First-principles data

Task: estimate the r2SCAN+rVV10 result for LiPbAuSe₂ (space group #13).
Answer: formation energy -0.65 eV per atom

Task: estimate the r2SCAN meta-GGA result for MoFeNi₂ (space group #119).
Answer: formation energy 0.10 eV per atom

Q: What does r2SCAN meta-GGA give for Hf₃Ni₈Ga (space group #160)?
A: The formation energy is -0.46 eV per atom.

Q: What does r2SCAN+rVV10 give for Ca4As2Te (space group Fd-3m)?
A: The formation energy is -1.44 eV per atom.

Q: What does r2SCAN+rVV10 give for Sc₂SeSBr₂ (space group #25)?
A: The formation energy is -2.03 eV per atom.

Task: estimate the r2SCAN meta-GGA result for Rh3Pt4 (space group Immm).
Answer: formation energy -0.02 eV per atom

Task: estimate the r2SCAN meta-GGA result for ScInTeO₆ (space group #149).
Answer: formation energy -2.05 eV per atom

Task: estimate the r2SCAN+rVV10 result for C₁₇H₂₁BrO (space group #4).
Answer: formation energy -0.11 eV per atom